First-principles data

ScHf2B6 (#162), W on the Hf site, 1 in 12 by DFT (PBEsol) -> refractive index at 589 nm 3.896, refractive index at 193 nm 2.000, extinction coefficient at 193 nm 1.853
SiSbS3 (#148) by rev-vdW-DF2 (remark: doubtful) -> refractive index at 589 nm 4.373
body-centered cubic Ta by DFT (PBEsol) (remark: doubtful: two programs disagree under PBEsol) -> refractive index at 589 nm 2.006, extinction coefficient at 589 nm 2.407, extinction coefficient at 193 nm 3.259 [measured: refractive index = 2.13 (at 622 nm, bulk)]
CoAsP (#14) by DFT (r2SCAN) (remark: doubtful: two programs disagree under PBEsol) -> refractive index at 589 nm 5.091, extinction coefficient at 589 nm 1.518
Sc4C3 (I-43d), W substituting for Sc, 1 in 16 by DFT (PBEsol) (remark: doubtful) -> refractive index at 589 nm 3.912
Ba2TaNbO6 (#225) by DFT (r2SCAN) (remark: doubtful: two programs disagree under PBEsol) -> refractive index at 589 nm 0.593, extinction coefficient at 589 nm 0.533, extinction coefficient at 193 nm 1.270
RbCsAu4As2 (#22) by DFT (r2SCAN) (remark: doubtful) -> refractive index at 589 nm 2.867
CaSnGeP2 (#160) by hybrid DFT (HSE06) (remark: doubtful) -> refractive index at 589 nm 4.365
InAg6Al (P4/mmm) by DFT (r2SCAN) (remark: doubtful) -> refractive index at 589 nm 1.034
WPd4 (#87) by DFT (r2SCAN) (remark: doubtful: two programs disagree under PBEsol) -> refractive index at 589 nm 5.113
MoSiGe (P3212) by DFT (PBEsol) (remark: doubtful: two programs disagree under PBEsol) -> refractive index at 589 nm 4.694
Sr2GeAs2 (P21/c) by HSEsol (remark: doubtful) -> refractive index at 589 nm 3.517
Se2O (#5) by rev-vdW-DF2 (remark: doubtful) -> refractive index at 589 nm 4.282
Sc4Ni3PtCu4Sn4 (#215) by DFT (r2SCAN) (remark: doubtful) -> refractive index at 589 nm 2.870
Au2CuAgS8 (#3) by DFT (r2SCAN) (remark: doubtful: two programs disagree under PBEsol) -> refractive index at 589 nm 2.093
ZrTiN2H2 (#99) by DFT (r2SCAN) (remark: doubtful: two programs disagree under PBEsol) -> refractive index at 589 nm 3.523